First-principles data

Q: What does r²SCAN give for Au₉Ag₂Ge [P4/mmm, tetragonal]?
A: The formation energy is 0.0 eV per atom.

Q: What does r²SCAN give for FeMn₃W₂ [R3̄m, rhombohedral]?
A: The average QTAIM atomic volume of W is 16.4 Å^3, the average QTAIM atomic volume of Mn is 10.9 Å^3 and the average QTAIM atomic volume of Fe is 11.5 Å^3.